Calculated properties

## ordered Cd$_{0.5}$Zn$_{0.5}$Te$_{0.5}$Se$_{0.5}$ [Cc]
r²SCAN and r²SCAN+rVV10 results
remark: signs depend on the cell's orientation
Pockels tensor component r$_{23}$ (electronic part): -3.32 pm/V
Pockels tensor component r$_{13}$ (electronic part): 3.32 pm/V
Pockels tensor component r$_{42}$ (electronic part): -3.35 pm/V
Pockels tensor component r$_{51}$ (electronic part): 3.34 pm/V
Pockels tensor component r$_{11}$ (electronic part): 0.39 pm/V
Pockels tensor component r$_{31}$ (electronic part): 0.21 pm/V

## Ba$_{3}$SrTa$_{2}$O$_{9}$ [P6$_{3}$/m]
r2SCAN meta-GGA results
formation energy relative to the convex hull: 0.0 meV atom⁻¹
crystal binding energy relative to isolated atoms: 6.57 eV atom⁻¹
density ρ: 6.74 g/cm^3
DFT+SOC formation energy: -3.274 eV atom⁻¹